Formula & Theory & Remark & Result \\
\hline
Fm-3m Au(100) on C2/m SrBi2O4(100) & r2SCAN+rVV10 with HSE06 band edges & this method failed a lab check: a barrier's change between two metals on one substrate & electron barrier 1.80 eV; hole barrier 1.74 eV \\
a-Be0.7Mg0.3O on GaN & r2SCAN with hybrid band edges & a learned potential made the glass; this method failed a lab check: barrier for electrons & electron barrier 2.514 eV \\
Ti2N/ZnO(10-10) interface & r2SCAN with HSE06 band edges & this method failed its lab check & electron barrier -0.13 eV; hole barrier 2.63 eV \\
Pm-3m CuAu3(100) on F-43m TbNiSb(100) & r2SCAN+rVV10 with HSE06 band edges & this method failed a lab check: a barrier's change between two metals on one substrate; 4f levels left out & electron barrier 0.27 eV; hole barrier 0.18 eV \\
monolayer MoSi2N4 on 1T-TaSe2 & r2SCAN+rVV10 with HSE06 band edges & this method failed a lab check: a barrier's change between two contacts, against spectra & electron barrier 1.379 eV; hole barrier 0.998 eV \\
tetragonal Nb3Si2(110)/monoclinic SrBi2O4(100) interface & r2SCAN+rVV10 with HSE06 band edges & this method failed a lab check: a barrier's change between two metals on one substrate & electron barrier 0.49 eV; hole barrier 3.05 eV \\
VPd2/InGaP2(110) interface & r2SCAN with HSE06 band edges & this method failed its lab check & electron barrier 0.93 eV; hole barrier 0.80 eV \\
Ta2Co/AlGaAs2(001) interface & r2SCAN with HSE06 band edges & this method failed its lab check & electron barrier 1.00 eV; hole barrier 0.74 eV \\